Computed values

Within DFT-LDA, NiAl$_{2}$ [P$\bar{3}$m1, trigonal] is found to have a DOS near E$_{F}$ (about ±0.2 eV) of 0.387 states/eV per atom.
Within DFT-LDA, a freestanding sheet of WReS$_{4}$ (under an in-plane biaxial strain of +1%) is found to have a DOS near E$_{F}$ (about ±0.2 eV) of 0.513 states/eV per atom.
Within DFT (PBE), Ni$_{3}$In$_{2}$Bi$_{2}$ [C2/m, monoclinic] (+2.4% (010) biaxial strain) is found to have a DOS near E$_{F}$ (about ±0.2 eV) of 0.477 states/eV per atom.
MoReS$_{4}$ [P$\bar{6}$m2, hexagonal] (in the MoReSe$_{4}$ lattice) was studied in DFT-LDA, where its DOS near E$_{F}$ (about ±0.2 eV) equals 0.448 states/eV per atom.